DFT results

rhombohedral Zr3PtS8 (R-3m, #166), neutral Pt-on-Zr antisite (PtZr), 24-atom cell
functional: DFT (PBE)
average outward displacement of the defect's nearest neighbors: -0.144 Å
greatest distance moved by any host atom: 0.175 Å

CoPt2NiAl4 (Amm2), neutral Co-on-Al antisite (site 1 of 2), under +1.5% of biaxial strain in the (001) plane (on the ordered crystal's own axes), 32-atom cell
functional: DFT (PBEsol)
average outward displacement of the defect's nearest neighbors: -0.009 Å
greatest distance moved by any host atom: 0.115 Å

Li2ZnVO4 (P-6m2), neutral V vacancy, 32-atom cell
functional: DFT (PBE)
average outward displacement of the defect's nearest neighbors: 0.323 Å
greatest distance moved by any host atom: 0.473 Å

trigonal BeCd3S2Se2 (P3m1, #156), neutral Cd vacancy defect (VCd) (next to 4 Se), 32-atom cell
functional: r2SCAN meta-GGA
average outward displacement of the defect's nearest neighbors: -0.192 Å
greatest distance moved by any host atom: 0.285 Å

AlGaO3 (R3c), neutral Ga vacancy, 40-atom cell
functional: DFT (PBE)
average outward displacement of the defect's nearest neighbors: 0.157 Å
greatest distance moved by any host atom: 0.229 Å

Ti3CN2 (P-3m1), neutral C vacancy, 24-atom cell
functional: r2SCAN meta-GGA
average outward displacement of the defect's nearest neighbors: 0.074 Å
greatest distance moved by any host atom: 0.075 Å

rhombohedral ordered Na0.5Li0.5NbO3 (R3, #146), neutral Na vacancy defect (VNa), 40-atom cell
functional: DFT (PBE)
average outward displacement of the defect's nearest neighbors: 0.064 Å
greatest distance moved by any host atom: 0.085 Å

tetragonal sodium tetrasulfide (I-42d, #122), neutral Na vacancy defect (VNa) (4-fold site), 24-atom cell
functional: DFT (PBE)
average outward displacement of the defect's nearest neighbors: 0.073 Å
greatest distance moved by any host atom: 0.325 Å

MgZnO2 (P3m1), neutral O vacancy (next to 4 Zn), 32-atom cell
functional: DFT (PBEsol)
average outward displacement of the defect's nearest neighbors: -0.185 Å
greatest distance moved by any host atom: 0.290 Å

MgZnSe2 (P3m1), neutral Zn vacancy, 36-atom cell
functional: DFT (PBE)
average outward displacement of the defect's nearest neighbors: 0.059 Å
greatest distance moved by any host atom: 0.186 Å

cubic ordered Al0.75Ga0.25N (Pm-3m, #221), neutral Al vacancy defect (VAl), 32-atom cell
functional: DFT (PBEsol)
average outward displacement of the defect's nearest neighbors: 0.115 Å
greatest distance moved by any host atom: 0.126 Å

triclinic ordered Mo0.5W0.5Te2 (P-1, #2), neutral Te vacancy defect (VTe) (site 3 of 4), 24-atom cell
functional: rVV10
average outward displacement of the defect's nearest neighbors: -0.163 Å
greatest distance moved by any host atom: 0.206 Å

Ni3AgCu2Sn2 (Cmmm), neutral Sn-on-Cu antisite (next to 8 Ni and 4 Sn), 32-atom cell
functional: DFT (PBE)
average outward displacement of the defect's nearest neighbors: 0.044 Å
greatest distance moved by any host atom: 0.219 Å

rhombohedral TiNbRu4Al2 (R-3m, #166), neutral Al vacancy defect (VAl), 32-atom cell
functional: r2SCAN meta-GGA
average outward displacement of the defect's nearest neighbors: 0.010 Å
greatest distance moved by any host atom: 0.037 Å

orthorhombic zinc metasilicate (Imm2, #44), neutral Zn vacancy defect (VZn), 30-atom cell
functional: DFT (PBEsol)
average outward displacement of the defect's nearest neighbors: 0.097 Å
greatest distance moved by any host atom: 0.195 Å

cubic nickel diarsenide, neutral As vacancy defect (VAs), 24-atom cell
functional: DFT (PBE)
average outward displacement of the defect's nearest neighbors: -0.024 Å
greatest distance moved by any host atom: 0.276 Å

monoclinic GeSi2N4 (Pm, #6), neutral Ge vacancy defect (VGe) (site 2 of 2), 28-atom cell
functional: DFT (PBE)
average outward displacement of the defect's nearest neighbors: 0.030 Å
greatest distance moved by any host atom: 0.187 Å

trigonal Si2CGe (P3m1, #156), neutral C-on-Si antisite (CSi) (3-fold site), 36-atom cell
functional: DFT (PBE)
average outward displacement of the defect's nearest neighbors: -0.335 Å
greatest distance moved by any host atom: 0.336 Å

spinel magnesium gallate, neutral Mg vacancy defect (VMg), 28-atom cell
functional: DFT (PBE)
average outward displacement of the defect's nearest neighbors: 0.131 Å
greatest distance moved by any host atom: 0.139 Å

trigonal InAl2Sb3 (P3m1, #156), neutral Sb vacancy defect (VSb) (site 4 of 6), 36-atom cell
functional: DFT (PBEsol)
average outward displacement of the defect's nearest neighbors: -0.582 Å
greatest distance moved by any host atom: 0.634 Å

rhombohedral B2NP (R3m, #160), neutral N vacancy defect (VN), 28-atom cell
functional: DFT (PBEsol)
average outward displacement of the defect's nearest neighbors: -0.379 Å
greatest distance moved by any host atom: 1.678 Å

orthorhombic PtPd2Ni3Si3 (Amm2, #38), neutral Pt-on-Si antisite (PtSi) (next to 6 Ni, 2 Pd and 1 Pt), 36-atom cell
functional: DFT (PBEsol)
average outward displacement of the defect's nearest neighbors: 0.133 Å
greatest distance moved by any host atom: 0.424 Å

monoclinic Pt3PdGeSi3 (Pm, #6), neutral Ge vacancy defect (VGe), 32-atom cell
functional: r2SCAN meta-GGA
average outward displacement of the defect's nearest neighbors: -0.038 Å
greatest distance moved by any host atom: 0.139 Å

trigonal TiMoSeTe3 (P3m1, #156), neutral Se vacancy defect (VSe), 24-atom cell
functional: rev-vdW-DF2
average outward displacement of the defect's nearest neighbors: 0.362 Å
greatest distance moved by any host atom: 0.899 Å